## xenon (Im3̄m), P = 2 GPa
rVV10 results
conduction-band effective mass: 0.31 m0

## Sr₂AuAsO₆ (C2/m), (010) biaxial strain, ε = -0.75%
PBEsol results
remark: doubtful
conduction-band effective mass: 3.44 m0

## C₂₂H₁₈B₂ (P2₁/c)
rVV10 results
conduction-band effective mass: 2.00 m0

## Ge₈H₂₆Al₂N₄ (P1̄)
rSCAN results
conduction-band effective mass: 0.57 m0

## RbSeO₄F (P1̄)
PBEsol results
conduction-band effective mass: 2.83 m0

## SrTi₃O₇ (P2₁/m), uniaxially strained by +1% along [100]
r²SCAN results
conduction-band effective mass: 1.67 m0

## Ba3CaTe4 (P4/mmm)
TASK results
conduction-band effective mass: 0.39 m0

## C₆H₄N₂O₄ (P2₁/c), P = 4.5 GPa
HSE06+D3 results
conduction-band effective mass: 1.96 m0

## C₁₄H₁₀N₄ (P1̄)
r2SCAN+D3(BJ) results
conduction-band effective mass: 1.20 m0

## C₂Cl₄N₃P (Cmcm), under uniaxial strain of -3% in the [001] direction, other dimensions fixed
r2SCAN+rVV10 results
remark: doubtful
conduction-band effective mass: 3.22 m0

## tetragonal SrSnO3 (I4/mcm), +1.5% biaxial strain in the (001) plane
N12 results
conduction-band effective mass: 0.30 m0

## powellite (calcium molybdate), (100) biaxial strain, ε = +1.6%
BEEF-vdW results
conduction-band effective mass: 2.51 m0

## LuInH₄F₂ (I4/mmm)
HSE06 results
conduction-band effective mass: 0.33 m0

## HgAt2 (I-42d)
PBEsol results
conduction-band effective mass: 0.10 m0

## NaIrS₂ (P3̄m1)
vdW-DF-cx results
conduction-band effective mass: 0.38 m0

## Mg2SOCl2 (C2)
HSE12s results
conduction-band effective mass: 0.51 m0

## KRbSn₂O₃ (R3̄m)
r²SCAN results
conduction-band effective mass: 0.31 m0

## YAlO2S (P4mm)
LDA results
conduction-band effective mass: 0.48 m0

## Sc₃AsS₃ (Cm)
r²SCAN results
remark: doubtful
conduction-band effective mass: 2.95 m0

## SrHOF (P6₃mc), [11̄00]–[112̄0] shear strain: +3%
MVS results
conduction-band effective mass: 0.52 m0

## LuBiAl₂O₆ (P4/mmm)
OFR2 results
conduction-band effective mass: 0.41 m0

## BiGaSeO₆ (P312), in the BiGaTeO₆ lattice
SCAN+rVV10 results
remark: doubtful
conduction-band effective mass: 0.77 m0

## SrO2 (C2/c), +1.5% shear strain between [010] and [001]
HSE06 results
remark: doubtful: the differences between the cells may be largely numerical noise or rounding
conduction-band effective mass: 0.91 m0

## Y₂ScGaN₄ (Cmmm)
PBEsol results
conduction-band effective mass: 0.22 m0

## C12H24N2S2 (P-1)
rVV10 results
conduction-band effective mass: 3.44 m0

## SnF4 (C2/c), at 2 GPa
mBJ results
conduction-band effective mass: 0.71 m0

## SiGe5N8 (Pm), +3.6% shear strain between [001] and [010]
PBEsol results
conduction-band effective mass: 0.28 m0

## SnMgO₂ (P2₁/m)
PBEsol results
conduction-band effective mass: 0.64 m0

## C₄H₅N₂O₃P (P2₁/c)
r2SCAN+D3(BJ) results
conduction-band effective mass: 2.90 m0

## Sn₃Ge₃Cl₁₆ (P1), uniaxially strained by +1.5% along [100]
HSE06 results
conduction-band effective mass: 1.34 m0

## Sn₄S₆SeTe (R3m)
mBJ results
conduction-band effective mass: 0.46 m0

## LaAu2ScO4 (C2/m)
optPBE-vdW results
conduction-band effective mass: 0.49 m0